Calculated properties

According to r2SCAN meta-GGA, Pd₁₂PtAg₃ (space group P4/mmm) has a computed band-gap energy (incl. SOC) of 0.00 eV.
According to r2SCAN meta-GGA, CuIr₂Te₄ (space group Fd3̄m) has a computed band-gap energy (incl. SOC) of 0.00 eV.
According to HSE06 hybrid DFT, Tl₄Sm₃ErS₈ (space group R3̄m) (remark: 4f levels left out) has a computed band-gap energy (incl. SOC) of 2.10 eV.
At the r2SCAN meta-GGA level, Sc4AuSiN (space group Cmcm) shows a computed band-gap energy (incl. SOC) of 0.00 eV.
According to HSE06 hybrid DFT, ThSiBr (space group P-3m1) has a computed band-gap energy (incl. SOC) of 0.00 eV.
At the HSE06 hybrid DFT level, Ca₂BiO₄ (space group Pbam) shows a computed band-gap energy (incl. SOC) of 0.00 eV.
According to r2SCAN meta-GGA, SrCaPtAu (space group F4̄3m) has a computed band-gap energy (incl. SOC) of 0.00 eV.
At the HSE06 hybrid DFT level, La9AlGe3S21 (space group R3) shows a computed band-gap energy (incl. SOC) of 2.84 eV.